Calculated properties

[r²SCAN] RbK2I3 (P-3m1, No. 164), (10-10) slab, 13.1 Å film: ionization potential = 4.9 eV
[GGA-PBEsol] Zr4SnC2Se (P-6m2, No. 187): volume = 17 Å³/atom
[rev-vdW-DF2] Ca2NiC2 (P-3m1, No. 164), neutral Ni monovacancy (VNi), 30-atom cell, from the pure elements (remark: doubtful: it includes the strain energy of another functional's geometry): formation energy = 1.8 eV
[r²SCAN] Hf5NbFe4 (P4/mmm, No. 123): density of states within about 0.2 eV of the Fermi level = 0.380 states/eV per atom
[r²SCAN] Y3InS (Cmcm): calculated band gap = 0.0 eV
[r²SCAN] ordered Sc0.625Al0.375N (P-4, No. 81), neutral N monovacancy (VN) (next to 2 Al and 2 Sc), 32-atom cell: net spin moment of the cell = 1 μB, largest spin moment on one atom = 0.088 μB
[r²SCAN+rVV10] La2RhAs2 (P63/mmc, No. 194), (11-20) slab, 6.4 Å film: surface energy = 1.4 J/m2
[GGA-PBEsol] Pb2SO4F2 (C2/c, No. 15), (001) slab, 12.3 Å film: ionization potential = 5.8 eV
[HSE06] Ta2Fe3Co (P63/mmc), (10-10) surface, 12.2 Å film (remark: doubtful: it includes the strain energy of another functional's geometry): surface energy = 2.6 J/m2
[HSE06] Rh3Co (P63/mmc, No. 194), neutral antisite Rh on the Co sublattice (RhCo), 24-atom cell (remark: doubtful: the run may have ended in a false, metastable or unconverged electronic or spin state): net spin moment of the cell = 23.77 μB
[GGA-PBEsol] LaCoGa6 (P4/mmm, No. 123), In-on-Ga substitution (InGa) (next to 2 Co and 3 Ga), 1 in 24: substitution energy = 0.5 eV
[r²SCAN] SnO2 (Pnma, No. 62), (001) slab, 5.6 Å film: surface energy = 0.9 J/m2
[GGA-PBEsol] Pt3Se4 (I41/amd, No. 141), Ni-on-Pt substitution (NiPt) (6-fold site), 1 in 12: density of states within about 0.4 eV of the Fermi level = 0.390 states/eV per atom
[r²SCAN+rVV10] Zr3NbN4 (R-3m), (11-20) surface, 4.8 Å film: work function = 3.3 eV
[r²SCAN] chalcopyrite AgInTe2, Mo-on-Ag substitution (MoAg), 10% Mo (remark: doubtful: the run may have ended in a false, metastable or unconverged electronic or spin state): mean distance from the doped site to its 4 nearest neighbours = 2.632 Å, change in volume per atom = 0.268 %
[r²SCAN-L] ScWCr4 (F-43m), neutral Cr vacancy, 24-atom cell: density of states within about 0.4 eV of the Fermi level = 0.847 states/eV per atom